First-principles data

Compound & Space group & Case & Theory & Remark & Result \\
\hline
alpha-quartz silica & - & F$_{i}$-B$_{Si}$ pair, charge -1, spin 1/2, about C1 symmetry, nucleus: O with 2 Si at 1.66 to 1.84 Å, part of the defect and with the most spin & PBEsol on HSE06 geometries & - & ¹⁷O A$_{iso}$ -7.49 MHz; A$_{dip}$(¹⁷O) (A∥ = A$_{iso}$ + 2A_dip) -81.1 MHz; atomic spin population (Voronoi partitioning) 0.496 electrons \\
α-alumina & R-3c & V$_{Al}$-C$_{Al}$ pair, charge 0, spin 1, about C1 symmetry, nucleus: O with 3 Al at 1.87 to 1.94 Å, 5.09 Å from the atom with the most spin & r²SCAN on HSE06 geometries & the ground state is unsure; in a test radical the isotropic part was over 25% off the all-electron value & ¹⁷O A$_{iso}$ -43.8 MHz; A$_{dip}$(¹⁷O) (A∥ = A$_{iso}$ + 2A_dip) -53.2 MHz \\
monoclinic HfO2 & P21/c & Y on Hf's site next to a vacancy of O, charge 0, spin 1/2, on the O site with 3 Hf at a mean 2.08 Å, about C1 symmetry, nucleus: O with 3 Hf at 2.04 to 2.18 Å, 3.73 Å from the atom with the most spin & HSE06 & - & ¹⁷O A$_{iso}$ -8.77 MHz; A$_{dip}$(¹⁷O) (A∥ = A$_{iso}$ + 2A_dip) -1.58 MHz; eQV_zz/h at the ¹⁷O nucleus 1.20 MHz; electric field gradient asymmetry parameter 0.70; atomic spin population (Voronoi partitioning) 0.037 electrons; integrated s spin density inside the atomic PAW sphere 0.001 electrons \\
ordered Hf$_{0.5}$Zr$_{0.5}$O$_2$ & Pc & O$_{i}$-H$_{i}$ pair, polar orthorhombic phase, Hf and Zr in alternate (001) planes, charge 0, spin 1/2, about C1 symmetry, nucleus: O with 1 O at 2.05 Å, 2 Zr at 2.10 to 2.16 Å and 1 Hf at 2.20 Å, 2.05 Å from the atom with the most spin & DD-PBE0 on HSE06 geometries & this charge is never the stable one & ¹⁷O A$_{iso}$ -59.8 MHz; A$_{dip}$(¹⁷O) (A∥ = A$_{iso}$ + 2A_dip) -67.3 MHz; eQV_zz/h at the ¹⁷O nucleus -5.46 MHz; atomic spin population (Voronoi partitioning) 0.410 electrons \\
InGaZnO$_4$ (IGZO) & P2/m & point defect Se$_{O}$, Ga and Zn ordered in rows, charge +1, spin 1/2, on the O site with 2 Ga and 2 Zn at a mean 2.03 Å, about Cs symmetry, nucleus: O with 2 Ga at 1.88 Å and 1 Zn at 2.03 Å, 2.92 Å from the atom with the most spin & PBEsol on HSE06 geometries & this charge is never the stable one & ¹⁷O A$_{iso}$ -20.6 MHz; A$_{dip}$(¹⁷O) (A∥ = A$_{iso}$ + 2A_dip) -7.22 MHz; eQV_zz/h at the ¹⁷O nucleus 6.32 MHz; atomic spin population (Voronoi partitioning) 0.046 electrons \\
m-zirconia & - & point defect Cu$_{Zr}$, charge +1, spin 1, about C1 symmetry, nucleus: O with 1 Cu at 1.80 Å and 2 Zr at 2.10 to 2.23 Å, 2.6 Å from the atom with the most spin & DD-PBE0 on HSE06 geometries & a lower, rearranged state exists & ¹⁷O A$_{iso}$ -2.28 MHz; A$_{dip}$(¹⁷O) (A∥ = A$_{iso}$ + 2A_dip) -4.15 MHz; eQV_zz/h at the ¹⁷O nucleus -7.88 MHz; atomic spin population (Voronoi partitioning) 0.042 electrons \\